First-principles data

gas-phase dissociation IrCp(NCMe)⁻ → Ir(NCMe)⁻ (as loosely held pieces) + Cp, NCMe: acetonitrile; ωB97M-V//ωB97X-D3(BJ) (remark: not checked against measurements); E_diss at 0 K: 3.34 eV
TiSi [Pnma], O trapped at a vacancy of Si, O next to 5 Ti, including the vacancy's formation, O taken from O2 gas, removed Si referred to the pure element; RPBE on rescaled r2SCAN geometries (remark: not checked against measurements); heat of solution without zero-point correction: -1.23 eV; energy of dissolution (r2SCAN ZPVE included): -1.21 eV
3C-carborundum [F-43m], Cl dopant on a C site, N_defect = 1e20 cm^-3, charge state +3, free-carrier scattering omitted; r2SCAN + T-matrix and Boltzmann transport (remark: this method missed its lab check on dopants that give free carriers; the defect's scattering is probably a little low; may not be converged in the phonon mesh); κ_lat at 300 K with boundary scattering (L = 20 nm): 28.5 W/(m·K); κ_lat at 300 K with boundary scattering (L = 100 nm): 60.7 W/(m·K); κ_lat at 300 K with boundary scattering (L = 1000 nm): 114 W/(m·K)
boron nitride [F-43m], C in an interstitial position, q = +1, 1 unpaired spin, defect density 1e20 cm⁻³, without phonon-carrier scattering; PBEsol (partly with r2SCAN force constants) + T-matrix and Boltzmann transport (remark: the same calculation in r2SCAN missed its lab check on dopants that give free carriers; the defect's scattering is probably a little low; leaves out scattering by the defect's spin or reorientation; from a small supercell, whose images affect the defect strongly); phonon thermal conductivity at 300 K including only the defect's force-constant perturbation and not its mass: 396 W/(m·K)
(111) titanium(III) nitride surface [Fm-3m], N atom 1.12 Å below the topmost atom on the Ti-terminated side of a relaxed 17.1 Å thick (1×1) slab, other side N-terminated, cleaved between planes 1.22 Å apart; r2SCAN meta-GGA (remark: r2SCAN probably overstates the clean faces' magnetism); outward relaxation relative to the bulk-terminated position: 0.02 Å; displacement parallel to the surface from the ideal bulk site: 0.00 Å; QTAIM atomic charge: -1.93 e; shortest N-Ti interatomic distance: 2.058 Å; magnetic moment on the atom: 0.01 μ_B
the reaction SiH2* → SiH* + H* on Si-terminated tetragonal WSi2(112); rev-vdW-DF2 (remark: the barrier may be too low, as DFT didn't follow the whole path); length of the breaking Si-H bond in the transition state: 2.01 Å; magnitude of the TS imaginary frequency with the slab atoms held fixed: 383 cm^-1; Bader charge on the adsorbate in the transition state (net): -0.18 e; ΔE_ZPE‡ for the forward reaction: -0.06 eV
gas-phase dissociative ionization e⁻ + GaMe2(vinyl) → GaMe(vinyl) + CH3⁺ + 2 e⁻; PBE0-D3(BJ)//ωB97X-D3(BJ) (remark: not checked against measurements); thermochemical threshold Eth(0 K): 13.15 eV
germanium, Pt on a lattice site, overall spin moment 1 μB when the defect charge is -1, 0 μB when it is -2; HSE06 hybrid DFT (remark: the spin is unsure; the carrier changes its orbital on the way; such barriers missed their lab check, and real ones can be far lower); classical barrier for electron capture at charge state -1 (configuration-coordinate diagram): 0.00 eV; electron capture barrier from Marcus theory (initial charge state -1): 0.00 eV; Marcus activation energy for hole capture by the defect in charge state -2: 0.68 eV
SiGe cluster model Si(GeH3)2(OH)-H undergoing Si-H oxidation by H2O2 in water, reactants plus 3 explicit H2O, etchant conc. 1 M, multistep oxidative route; LC-ωPBE-D3(BJ)/SMD//B3LYP-D4 (remark: this method missed its lab check; in ωB97M-V/SMD it lies below a neighboring minimum, so is no barrier from that side); ΔG_TS1 referenced to the separate reactants (Si–O bond making and H transfer, T = 25 °C): 87.7 kJ/mol
an N dangling bond (backed by three Ga) near the interface of Al2O3 on Al0.25Ga0.75N(0001), 1.2 Å into the Al0.25Ga0.75N from interface 2, the N face, (000-1), of Al0.25Ga0.75N against Al2O3; HISS (remark: one site in one model; shallow levels aren't counted); q(EF = E_VBM), Al0.25Ga0.75N: 0.00 e; q(EF = E_CBM), Al0.25Ga0.75N: -1 e
a-InGaZnO4 (cooling rate 3 K/ps), Zn atom (bonded to 4 O; 3.92 Å from the defect) at an O vacancy holding one H (charge -1; as H on metal; the missing O was bonded to 2 In and 1 Ga; nearest metals Ga at 1.7 Å, In at 1.8 Å, In at 2.2 Å, Ga at 3.3 Å and Zn at 3.5 Å); r2SCAN meta-GGA (remark: such values missed their lab check; a learned potential made the glass; it may ionize in a larger cell; metals trap two of the electrons, and in HSE06 such forms are almost never as stable as charge +1); ⁶⁷Zn quadrupole coupling constant (C_Q): -24.1 MHz; quadrupole asymmetry parameter η: 0.31
a-InGaZnO (In:Ga:Zn = 4:2:3), In atom (bonded to 6 O; 3.71 Å from the defect) at an O vacancy holding two H (charge +2; as one H on metal and a hydroxyl; the missing O was bonded to 4 In; nearest metals In at 2.1 Å, In at 2.3 Å, In at 2.6 Å, In at 2.6 Å and In at 3.3 Å); r2SCAN meta-GGA (remark: such values missed their lab check, which had only other elements; a learned potential made the glass); ¹¹⁵In NMR quadrupolar coupling parameter C_Q: -260 MHz; quadrupole asymmetry parameter η: 0.81
elemental silicon, N–Sb defect pair (N_i–Sb_Si), overall spin moment 1 μB when the defect charge is +1, 0 μB when it is 0; HISS (remark: from an extrapolated curve; such barriers missed their lab check, and real ones can be far lower); classical hole-capture energy barrier from the crossing of the configuration-coordinate curves, initial charge 0: 0.02 eV
surface step C2H5* + O* → C2H4* + OH* on the (110) face of molybdenum; harmonic transition-state theory on r2SCAN+rVV10//rev-vdW-DF2 (remark: the same calculation in rev-vdW-DF2 missed its lab check on barriers); log10 of the forward rate constant in site⁻¹ s⁻¹ at 200 °C and unit coverages: 0.4; log10 of the forward rate constant in site⁻¹ s⁻¹ at 300 °C and unit coverages: 2.6; log10 of the forward rate constant in site⁻¹ s⁻¹ at 400 °C and unit coverages: 4.2; base-10 logarithm of the per-site reverse rate constant in s⁻¹ at 300 °C and unit coverages: 7.4
an extra Zr atom in amorphous W2N, relaxed from the largest voids, mean over sites; r2SCAN meta-GGA (remark: a learned potential made the glass); net Bader charge on Zr in the relaxed resting position: 2.02 e; volume assigned to zirconium at rest by Bader partitioning of the charge density: 11.5 Å3; Zr magmom, relaxed site: 0.0 μ_B; equilibrium distance between Zr and the closest atom: 2.15 Å
amorphous Na2Si2O5 network, reaction Si-O + H2O → Si-OH + H-O of one molecule with one Si-O bond, one representative bond, r = 1.56 Å, attacked atom Si (neighbors O ×4), leaving atom O (neighbors Si ×1, Na ×3, angles to the bond 112°/113°/144°); PBE0-D3(BJ) on r2SCAN+rVV10 geometries (remark: barely checked against measurements; a learned potential made the glass; other bonds change too; probably about 0.2 eV too low, to judge by coupled cluster on molecules; the search is unsure in glasses with a metal; the attacked bond doesn't fully break; includes a lasting rearrangement of the glass); TS energy (relative to the isolated molecule and bare glass): 1.14 eV
a-InGaZnO (In:Ga:Zn = 1:1:2), In atom (with a share of the trapped electrons; neighbours O at 2.09, 2.12 and 2.15 Å; nearest metal Zn at 2.65 Å; 2.56 Å from the defect) at interstitial H (charge -1; as a hydroxyl; nearest metals In at 2.5 Å, In at 2.6 Å, Zn at 2.6 Å, Zn at 2.8 Å and In at 2.9 Å); LAK on r2SCAN geometries (remark: such values missed their lab check, which had only other elements; a learned potential made the glass; metals trap two of the electrons, and in HSE06 such forms are almost never as stable as charge +1); ¹¹⁵In NMR quadrupolar coupling parameter C_Q: 272 MHz; quadrupole asymmetry parameter η: 0.58
surface step RuCl4* + Zn* → RuCl3* + ZnCl* on the (0001) face of ruthenium; harmonic transition-state theory on optB88-vdW//rev-vdW-DF2 (remark: the same calculation in rev-vdW-DF2 missed its lab check on barriers; the saddle is only one stage's, and another may be higher; a lower path, on which other bonds change too, may exist; DFT didn't follow the whole path); log10 of the forward rate constant in site⁻¹ s⁻¹ at 200 °C and unit coverages: 5.4; log10 of the forward rate constant in site⁻¹ s⁻¹ at 300 °C and unit coverages: 6.9; log10 of the forward rate constant in site⁻¹ s⁻¹ at 400 °C and unit coverages: 7.9; base-10 logarithm of the per-site reverse rate constant in s⁻¹ at 300 °C and unit coverages: 9.2
dissociation step *CHC(C)O → *CCO + *CH on the (211) facet of Rh; harmonic transition-state theory on rev-vdW-DF2 (remark: this method missed its lab check on barriers); base-10 logarithm of the forward reaction rate constant in s⁻¹ at 200 °C: 4.3; base-10 logarithm of the forward reaction rate constant in s⁻¹ at 300 °C: 5.9; base-10 logarithm of the forward reaction rate constant in s⁻¹ at 400 °C: 7.1; base-10 logarithm of the per-site reverse rate constant in s⁻¹ at 300 °C and unit coverages: 0.7
CuCl* on Al-terminated θ-CuAl2(001); rev-vdW-DF2 (remark: some starts fell apart, so it may be short-lived); shortest bond from adsorbate Cu to surface Cu: 2.40 Å; nearest surface Al distance from adsorbate Cu: 2.43 Å; nearest surface Al distance from adsorbate Cl: 2.34 Å; Cu-Cl bond length of the adsorbed species: 2.32 Å
gaseous W(CO)4(PH3)⁺, cation of: tetracarbonyl(phosphine)tungsten; ωB97M-V//ωB97X-D3(BJ); spin degeneracy of the electronic ground state: 2
alpha-tellurium(IV) oxide, Mo dopant on a Te site; r2SCAN with HSE06 band edges (remark: such peaks were too low in GaN); photoluminescence peak energy for radiative recombination of a conduction-band electron with the defect in charge state +1: 1.18 eV
elementary step CF3* + * → CF2* + F* on Cu(111); optB88-vdW//rev-vdW-DF2 (remark: the same calculation in rev-vdW-DF2 missed its lab check); barrier height from the adsorbed reactant to the transition state: 0.47 eV
gas-phase reaction SiCl3(Me-amd) → SiCl3 + Me-amd, Me-amd: N,N'-dimethylacetamidinato; a collision-limit estimate on ωB97M-V//PBE0-D3(BJ) (remark: not checked against measurements); upper limit of log10 k∞ (k∞ in s⁻¹) at 200 °C: -27.0; upper limit of log10 k∞ (k∞ in s⁻¹) at 300 °C: -18.7; upper limit of log10 k∞ (k∞ in s⁻¹) at 400 °C: -12.9
fluorinated wurtzite ZnO(10-10) with 11.9 F/nm², ligand transfer F* + AlCl(CH3)2 → Cl* + AlF(CH3)2, which hands Cl to a top Zn atom (originally bonded to 4 F and 1 O; already with 1 Cl in place of as many F), lateral cell area of 1.34 nm²; rev-vdW-DF2//r2SCAN+rVV10 (remark: not checked against measurements; the surface is metastable, as it has a lower form); adsorption energy E_ads prior to reaction, with negative values for exothermic adsorption: -1.66 eV; ΔEr from isolated reactants to desorbed products: -0.67 eV; energy of the adsorbed products relative to the separated reactants, before desorption: -2.03 eV; energy change on desorption of the gaseous product: 1.36 eV
an O vacancy in amorphous In-Ga-Zn oxide (In:Ga:Zn = 1:3:6), 154-atom sample no. 2, Fermi level at the conduction band minimum, against ½O2; r2SCAN meta-GGA (remark: a learned potential made the glass; not checked against measurements); formation energy at the most stable site in charge state 0: 2.80 eV
the reaction AlH(CH3)2* → Al(CH3)2* + H* on Al-terminated RuAl(100); optB88-vdW//rev-vdW-DF2 (remark: this method puts whole depositions too far uphill); ΔEr (each adsorbed species calculated separately): 0.81 eV
amorphous Si3N4 bearing 4.3 fluorine atoms and 4.3 NH groups per square nanometer, reaction Ru(tmm)(CO)3 → RuC7H6O3* (in which the surface's Si-N bond parts; Ru(tmm)(CO)3 = tricarbonyl(trimethylenemethane)ruthenium), 1.16 nm² supercell, gas pressure 10 Pa; transition-state theory on r2SCAN+rVV10 (remark: this method missed its lab check on sticking probabilities; its edge-sharing tetrahedra may be unusually reactive; one patch of a glass that a learned potential made; the product can fall back, so it assumes a further step that takes 1 s; the slab has a lower form; with estimated vibrations); log10 of net reaction events per site per second at 150 °C, disregarding competing reactions: -17.0; log10 of net reaction events per site per second at 250 °C, disregarding competing reactions: -13.9; log10 of net reaction events per site per second at 350 °C, disregarding competing reactions: -12.7; log10 of net reaction events per site per second at 450 °C, disregarding competing reactions: -12.8
bare TiN(100) vs. amorphous Al2O3 (7.2 OH nm⁻²), initial uptake of bis(tert-butylimido)bis(dimethylamido)molybdenum after the inhibitor butanal (100 Pa; a layer with a one-molecule gap in each cell wherever it stays), p_precursor = 10 Pa; transition-state theory on r2SCAN+rVV10 (no better than guessing on published processes) (remark: this method missed its lab check on sticking probabilities; first steps on ideal surfaces, not a film's selectivity; one patch of a glass that a learned potential made; the limits are for a further step that takes 1 s or no time; the slab has a lower form; this approach missed its lab check on selectivity; uptake on Al2O3 is rough; uptake on TiN(100) is rough); lower-bound estimate of the decadic logarithm of the uptake-rate ratio of TiN(100) to Al2O3 at 250 °C: -25.0; lower-bound estimate of the decadic logarithm of the uptake-rate ratio of TiN(100) to Al2O3 at 350 °C: -24.0; upper end of the estimated range of log10 of the TiN(100)-to-Al2O3 uptake rate ratio at 250 °C: -23.6; upper end of the estimated range of log10 of the TiN(100)-to-Al2O3 uptake rate ratio at 350 °C: -21.0
D022 TaGa3, after r2SCAN structural relaxation; r2SCAN + Boltzmann transport with a constant mean free path (remark: not checked against measurements); orbital MR (B ⊥ I, Bλ = 100 T nm, three-axis average): 3.8 %; orbital MR (B ⊥ I, Bλ = 1000 T nm, three-axis average): 97 %; orbital LMR at B × MFP = 100 T nm (mean of three axes): 1.2 %; orbital LMR at B × MFP = 1000 T nm (mean of three axes): 11 %
sinoite (disilicon dinitride oxide), silicon–oxygen divacancy (V_Si–V_O), charge -3, spin 1/2, about C1 symmetry, nucleus: N with 3 Si at 1.72 to 1.74 Å, 1.74 Å from the atom with the most spin; HSE06 hybrid DFT; ¹⁴N Fermi contact hyperfine constant: 23.3 MHz; b(¹⁴N) in A∥ = a + 2b: 3.22 MHz; CQ(¹⁴N): -2.26 MHz; η: 0.14; site spin magnetisation (Voronoi-cell integration): 0.064 electrons; s-orbital spin population in the atom's PAW sphere: 0.008 electrons
R-type 2L-MoS2 in a sliding-induced stacking transition from AbA BcB to AbA CaC, stacking order: bottom → top, anions: uppercase; rev-vdW-DF2 (remark: the same calculation in r2SCAN+rVV10 missed its lab check; sensitive to the choice of valence shells); shear domain-wall width w from the Frenkel-Kontorova (FK) model: 3.83 nm